Calculated properties

Formula & Space group & Case & Method & Remark & Result \\
\hline
Sc2Rh4Ag2B & I4/mmm & - & HSE06 & - & average DOS within approximately ±0.4 eV of the Fermi level 0.219 states/eV per atom; modulus of rigidity (Hill average) 62.87 GPa; Young's modulus E in the Hill approximation 167.5 GPa; C11 272.5 GPa; C12 73.34 GPa; C13 141.1 GPa \\
Sc3Cu2Al7 & C2/m & - & optB86b-vdW & - & average DOS within approximately ±0.4 eV of the Fermi level 0.421 states/eV per atom \\
Sr7CaNi4 & P1 & - & vdW-DF-cx & - & average DOS within approximately ±0.4 eV of the Fermi level 0.873 states/eV per atom \\
In4Al2N3P3 & Cm & - & PBEsol & - & average DOS within approximately ±0.4 eV of the Fermi level 0.110 states/eV per atom \\
RuRhAl$_2$ & Fm$\bar{3}$m, #225 & point defect v$_{\mathrm{Ru}}$ (q = 0), periodic cell with 32 atoms & HSE06 & doubtful & average DOS within approximately ±0.4 eV of the Fermi level 0.262 states/eV per atom \\
Sc$_3$Co$_2$In$_4$ & P$\bar{6}$, #174 & point defect Rh$_{\mathrm{Co}}$ (6-fold site), substituted fraction x = 1/6 & HSE06 & - & average DOS within approximately ±0.4 eV of the Fermi level 0.328 states/eV per atom; spin polarisation near the Fermi level 0.94 %; net spin magnetization integrated over the cell 1.319 Bohr magnetons; largest local magnetic moment (spin contribution) 1.368 Bohr magnetons \\
NbPdSi & Pnma, #62 & point defect Li$_{\mathrm{Si}}$, doped with 12.5% lithium & PBEsol & - & average DOS within approximately ±0.4 eV of the Fermi level 0.541 states/eV per atom \\
C15 TaCr$_2$ & - & - & r2SCAN+SOC & - & average DOS within approximately ±0.4 eV of the Fermi level 0.939 states/eV per atom \\